Computed values

Formula	Symmetry	System	Theory	Remark	Surface energy [J/m²]
(11-20)-oriented HfZrVN3 surface	P3m1	6.3 Å film	r2SCAN	doubtful: it includes the strain energy of another functional's geometry	2.6